Simulation summary

Si/RuAl(100) (Al-terminated surface), Si at 1.4 at./nm², strongest binding site
functional: rev-vdW-DF2
lowest of the three vibrational frequencies of Si (host atoms fixed): 205 1/cm
wavenumber ν̃ of the second highest of three localised silicon vibrations in a static lattice: 206 1/cm
Si vibrational frequency (highest of three modes, frozen lattice): 246 1/cm